[r²SCAN] orthorhombic HgS2Ta [Pbcm], wavelength: 1016, thickness: 10: reflectivity difference ΔR between polarisations at λ = 1016 nm = 76 points